Calculated properties

According to rev-vdW-DF2, the (001) surface of ZnAs (space group Pbca) (7.6 Å film) has an ionization energy of 4.9 eV. According to DFT-r2SCAN, the PbFCl-type SrFBr (100) surface (10.4 Å film) has an ionization energy of 6.1 eV. According to PBEsol+D3(BJ), a sheet of BiSbSe3 (space group R3m) (3 layers) (remark: doubtful) has an ionization energy of 5.3 eV. According to DFT-PBEsol, the (11-20) surface of CdZnO2 (space group R3m) (5.1 Å film) has an ionization energy of 5.7 eV. At the r²SCAN+D3(BJ) level, a nanosheet of WMoS₂Te₂ (space group Cm) (1 layer) shows an ionization energy of 5.2 eV. According to DFT-PBE, the zincblende silicon carbide (110) surface (6.2 Å film, hydrogen-capped) has an ionization energy of 5.2 eV. At the DFT-PBE level, a nanosheet of VPt₂Se₆ (space group C2/m) (2 layers) shows an ionization energy of 5.0 eV. At the DFT-r2SCAN level, a thin film exposing the (110) face of GaBi (gallium bismuthide) (about 11 Å thick, with Sb for the outermost Bi) shows an ionization energy of 4.5 eV.